First-principles data

Compound  System  Theory  Remark  Result
reaction Al(CH3CH(CH2)CH3)(Me-amd)* → Al(Me-amd)* + CH3CH(CH2)CH3* on Al-terminated Ni2Al3(10-11)  Me-amd: N,N'-dimethylacetamidinate  harmonic transition-state theory on RPBE//rev-vdW-DF2  -  log10 of the forward rate constant in s⁻¹ at 200 °C -4.1; log10 of the forward rate constant in s⁻¹ at 300 °C -1.1; log10 of the forward rate constant in s⁻¹ at 400 °C 1.1; log10 of the reverse rate coefficient in s⁻¹ per surface site at 300 °C, for unit coverages of the reacting species 2.2
the reaction Ru(Me-amd)2(CO)2* → Ru(Me-amd)(CO)2* + Me-amd* on Ru(10-15) precovered with 5.9 CO per nm²  1.69 nm² cell, Me-amd: N,N'-dimethylacetamidinate  harmonic transition-state theory on RPBE//rev-vdW-DF2  may be too fast, as any rise to the separated fragments isn't counted; the reactant is unbound in this method, so this means little  log10 of the forward rate constant in s⁻¹ at 200 °C 12.4; log10 of the forward rate constant in s⁻¹ at 300 °C 12.6; log10 of the forward rate constant in s⁻¹ at 400 °C 12.7
reaction MoO2(acac)2* → MoO2(acac)* + acac* on Mo(110) precovered with 3.4 C2H5 per nm²  1.75 nm² cell, acac: acetylacetonate  harmonic transition-state theory on RPBE//rev-vdW-DF2  the barrier may be far too high, as the path may not begin at the reactant's lowest pose; the barrier may be far too high, as the top wasn't joined to the reactant; no saddle, as the path falls straight to the products; may be too fast, as any rise to the separated fragments isn't counted  log10 of the forward rate constant in s⁻¹ at 200 °C 7.5; log10 of the forward rate constant in s⁻¹ at 300 °C 8.5; log10 of the forward rate constant in s⁻¹ at 400 °C 9.1; log10 of the reactive sticking coefficient at 300 °C, neglecting site blocking by the layer -6.0
reaction Zn(C2H5)2* → Zn(C2H5)* + C2H5* on Ir(111) precovered with 1.9 hfac per nm²  1.61 nm² cell, hfac: hexafluoroacetylacetonate  harmonic transition-state theory on RPBE//rev-vdW-DF2  may be too fast, as any rise to the separated fragments isn't counted; further bonds break past the saddle; the reactant is unbound in this method, so this means little  log10 of the forward rate constant in s⁻¹ at 200 °C 12.2; log10 of the forward rate constant in s⁻¹ at 300 °C 12.2; log10 of the forward rate constant in s⁻¹ at 400 °C 12.2
reaction Cu(dmap)2* → Cu(dmap)* + dmap* on Al-terminated θ-CuAl2(001) precovered with 10.9 O per nm²  1.83 nm² cell, dmap: 1-dimethylamino-2-propoxide  harmonic transition-state theory on rev-vdW-DF2  this method missed its lab check on clean surfaces' barriers; the surface itself rearranges; the layer rearranges into a higher form than its reference, and a lower one may exist; an adsorbed state may be short-lived; it may split as it lands; the layer has a lower arrangement that the search missed  log10 of the forward rate constant in s⁻¹ at 200 °C 8.0; log10 of the forward rate constant in s⁻¹ at 300 °C 8.6; log10 of the forward rate constant in s⁻¹ at 400 °C 9.0
the reaction SiH3CH3* → SiH2CH3* + H* on Si-terminated tetragonal WSi2(112) precovered with 4.0 N(CH3)2 per nm²  1.24 nm² cell  harmonic transition-state theory on optB88-vdW//rev-vdW-DF2  the same calculation in rev-vdW-DF2 missed its lab check on clean surfaces' barriers  log10 of the forward rate constant in s⁻¹ at 200 °C 0.1; log10 of the forward rate constant in s⁻¹ at 300 °C 1.9; log10 of the forward rate constant in s⁻¹ at 400 °C 3.2; log10 of the reverse rate coefficient in s⁻¹ per surface site at 300 °C, for unit coverages of the reacting species -1.1; log10 of the reactive sticking coefficient at 300 °C, neglecting site blocking by the layer -9.9
elementary step *SiOC(CH3)(CHC(CH3)(O)) → *acac + *Si over Rh(100)  acac: acetylacetonate  harmonic transition-state theory on r²SCAN+rVV10//rev-vdW-DF2  the same calculation in rev-vdW-DF2 missed its lab check on barriers; the barrier may be too low, as DFT didn't follow the whole path  log10 of the forward rate constant in s⁻¹ at 200 °C 6.9; log10 of the forward rate constant in s⁻¹ at 300 °C 7.9; log10 of the forward rate constant in s⁻¹ at 400 °C 8.7; log10 of the reverse rate coefficient in s⁻¹ per surface site at 300 °C, for unit coverages of the reacting species 5.7
CO2* → CO* + O* on Si-terminated tetragonal MoSi2(112) with 7.3 O/nm² preadsorbed  supercell area of 1.24 nm²  harmonic transition-state theory on RPBE//rev-vdW-DF2  the surface itself rearranges; the layer rearranges into a lower form than its reference; the layer has a lower arrangement that the search missed; counts from the reactant's rearranged layer; the top may be too high, as its layer is in a higher form than the reactant's; may include a further rebuilding of the surface; only an estimate, as no saddle converged  log10 of the forward rate constant in s⁻¹ at 200 °C 0.1; log10 of the forward rate constant in s⁻¹ at 300 °C 2.3; log10 of the forward rate constant in s⁻¹ at 400 °C 3.9
reaction Co(tmeda)Cl2* → Co(CH3N(CH3)CH2CHN(CH3)CH3)Cl2* + H* on Si-terminated CoSi2(111)  tmeda: tetramethylethylenediamine  harmonic transition-state theory on rev-vdW-DF2  this method missed its lab check on barriers; the barrier may be far too high, as the path may not begin at the reactant's lowest pose; only an estimate, as no saddle converged  log10 of the forward rate constant in s⁻¹ at 200 °C 5.8; log10 of the forward rate constant in s⁻¹ at 300 °C 7.0; log10 of the forward rate constant in s⁻¹ at 400 °C 7.9; log10 of the reactive sticking coefficient at 300 °C 0.0
the reaction AlH(MeCp)* → AlH* + (MeCp)* on Al-terminated D023-ZrAl3(110)  -  harmonic transition-state theory on r²SCAN+rVV10//rev-vdW-DF2  the same calculation in rev-vdW-DF2 missed its lab check on barriers  log10 of the forward rate constant in s⁻¹ at 200 °C 6.7; log10 of the forward rate constant in s⁻¹ at 300 °C 7.8; log10 of the forward rate constant in s⁻¹ at 400 °C 8.6; log10 of the reverse rate coefficient in s⁻¹ per surface site at 300 °C, for unit coverages of the reacting species 8.9
the reaction SiH2Cl2* → SiH2Cl* + Cl* on Si-terminated NiSi2(111) precovered with 7.8 CO per nm²  1.15 nm² cell  harmonic transition-state theory on rev-vdW-DF2  this method missed its lab check on clean surfaces' barriers; the surface itself rearranges; the layer rearranges into a lower form than its reference; an adsorbed state may be short-lived; the layer has a lower arrangement that the search missed; counts from the reactant's rearranged layer; the top may be too high, as its layer is in a higher form than the reactant's; the layer is metastable  log10 of the forward rate constant in s⁻¹ at 200 °C 4.1; log10 of the forward rate constant in s⁻¹ at 300 °C 5.5; log10 of the forward rate constant in s⁻¹ at 400 °C 6.4
AlH(CH3)2* → AlH(CH3)* + CH3* on Al3Ta(110) with Al termination and a CH3 precoverage of 8.6 per nm²  supercell area of 1.4 nm²  harmonic transition-state theory on rev-vdW-DF2  this method missed its lab check on clean surfaces' barriers; an adsorbed state may be short-lived; the layer has a lower arrangement that the search missed; the surface itself rearranges; the layer rearranges into a higher form than its reference, and a lower one may exist; only an estimate, as no saddle converged; may be too fast, as any rise to the separated fragments isn't counted; a reactant or product has no intact minimum  log10 of the forward rate constant in s⁻¹ at 200 °C 3.1; log10 of the forward rate constant in s⁻¹ at 300 °C 4.2; log10 of the forward rate constant in s⁻¹ at 400 °C 5.0
Si3H8(ad) → SiH3SiHSiH3(ad) + H(ad) on Ni/Si-terminated NiSi(111) precovered with CO at 8.6 × 10¹⁴ cm⁻²  supercell area of 1.16 nm²  harmonic transition-state theory on RPBE//rev-vdW-DF2  the surface itself rearranges; the barrier may be too high, as the path starts above the reactants' lowest state; the layer rearranges into a higher form than its reference, and a lower one may exist; the reactant is unbound in this method, so this means little  log10 of the forward rate constant in s⁻¹ at 200 °C -17.2; log10 of the forward rate constant in s⁻¹ at 300 °C -12.4; log10 of the forward rate constant in s⁻¹ at 400 °C -8.9
reaction Co(tmeda)Cl2* → Co(CH3N(CH2)CH2CH2N(CH3)CH3)Cl2* + H* on Co/Si-terminated CoSi(100) precovered with 6.4 Cl per nm²  1.56 nm² cell, tmeda: tetramethylethylenediamine  harmonic transition-state theory on rev-vdW-DF2  this method missed its lab check on clean surfaces' barriers; the barrier may be too low, as DFT didn't follow the whole path; may be too fast, as any rise to the separated fragments isn't counted  log10 of the forward rate constant in s⁻¹ at 200 °C 1.4; log10 of the forward rate constant in s⁻¹ at 300 °C 3.5; log10 of the forward rate constant in s⁻¹ at 400 °C 5.0
splitting of surface-bound BH2N(C(CH3)(NCH3))(CH3) into surface-bound BHN(C(CH3)(NCH3))(CH3) and one hydrogen adatom on the (0001) face of cobalt  -  harmonic transition-state theory on rev-vdW-DF2  this method missed its lab check on barriers; a lower, chelated state may have been missed  log10 of the forward rate constant in s⁻¹ at 200 °C 11.2; log10 of the forward rate constant in s⁻¹ at 300 °C 11.5; log10 of the forward rate constant in s⁻¹ at 400 °C 11.8
the reaction Ru(EtCp)2* → Ru(cyclo[C(CHCH3)CHCHCHCH])(EtCp)* + H* on Al-terminated RuAl(100) precovered with 4.3 C2H5 per nm²  1.61 nm² cell  harmonic transition-state theory on optB88-vdW//rev-vdW-DF2  the same calculation in rev-vdW-DF2 missed its lab check on clean surfaces' barriers; may be too fast, as any rise to the separated fragments isn't counted  log10 of the forward rate constant in s⁻¹ at 200 °C -4.9; log10 of the forward rate constant in s⁻¹ at 300 °C -1.9; log10 of the forward rate constant in s⁻¹ at 400 °C 0.3; log10 of the reactive sticking coefficient at 300 °C, neglecting site blocking by the layer -12.7
reaction Al(C2H5)2(acac)* → Al(C2H5)(acac)* + C2H5* on Al-terminated NiAl(100)  acac: acetylacetonate  harmonic transition-state theory on RPBE//rev-vdW-DF2  -  log10 of the forward rate constant in s⁻¹ at 200 °C 7.1; log10 of the forward rate constant in s⁻¹ at 300 °C 8.0; log10 of the forward rate constant in s⁻¹ at 400 °C 8.5; log10 of the reverse rate coefficient in s⁻¹ per surface site at 300 °C, for unit coverages of the reacting species 0.9; log10 of the reactive sticking coefficient at 300 °C -2.8